Simulation summary

* cubic LuH2: PW91 density of states N(E) averaged over approximately E_F ± 0.2 eV 0.193 states/eV per atom, mean Fermi velocity ⟨v_F⟩ 7.165 10⁵ m/s, direction-averaged ω_p 5.123 eV, direction-averaged ρλ 13.74 10⁻¹⁶ Ω m²
* fluorite-type AuIn2, uniaxially strained by +2% along [110]: r²SCAN density of states N(E) averaged over approximately E_F ± 0.2 eV 0.337 states/eV per atom, mean Fermi velocity ⟨v_F⟩ 11.88 10⁵ m/s, direction-averaged ω_p 7.503 eV, direction-averaged ρλ 11.24 10⁻¹⁶ Ω m², strain energy per atom 2.134 meV per atom, uniaxial stress (tension positive) 1.465 GPa
* vanadium carbide V2C (space group P-3m1): WC density of states N(E) averaged over approximately E_F ± 0.2 eV 0.515 states/eV per atom
* TaNbCN (space group P3m1): PW91 density of states N(E) averaged over approximately E_F ± 0.2 eV 0.602 states/eV per atom, mean Fermi velocity ⟨v_F⟩ 3.374 10⁵ m/s